formula; symmetry; case; theory; remark; result
Ta4VMo; P4/mmm; (101) surface, 12.1 Å film; HSE; -; mean density of states in a window of roughly ±0.2 eV centred on EF 0.833 states/eV per atom
SrInP; -; slab model of the (100) surface, roughly 7 angstroms thick, using the ordered phase's crystallographic axes, outermost strontium atoms replaced by barium; GGA-PBEsol; doubtful; mean density of states in a window of roughly ±0.2 eV centred on EF 0.415 states/eV per atom
TiNbMo4Ru2 (10-10); R-3m, No. 166; 3.8 Å thin film; GGA-PBEsol; -; mean density of states in a window of roughly ±0.2 eV centred on EF 0.996 states/eV per atom
ordered CoSn0.5Ge0.5 (001); P2_1/c, No. 14; 8.1 Å thin film; HISS; -; mean density of states in a window of roughly ±0.2 eV centred on EF 0.337 states/eV per atom
Ni5Si; -; slab model of the (010) surface, ca. 11 Å thick, outermost nickel exchanged for cobalt; HSE; -; "mean density of states in a window of roughly ±0.2 eV centred on EF 0.197 states/eV per atom; DOS spin polarization near EF 45.15 %; largest local spin magnetic moment μ_spin 2.171 μB"
ordered Ta0.2Nb0.8 (001); I4/m, No. 87; 8.2 Å thin film; GGA-PBEsol; -; mean density of states in a window of roughly ±0.2 eV centred on EF 0.983 states/eV per atom
HfPd4Al3; R-3m; -; HSE; -; mean density of states in a window of roughly ±0.2 eV centred on EF 0.367 states/eV per atom
TiHg; -; (101) film, about 14 Å thick, with Ag for the outermost Hg; r²SCAN; -; "mean density of states in a window of roughly ±0.2 eV centred on EF 0.734 states/eV per atom; DOS spin polarization near EF 14.20 %; largest local spin magnetic moment μ_spin 1.266 μB"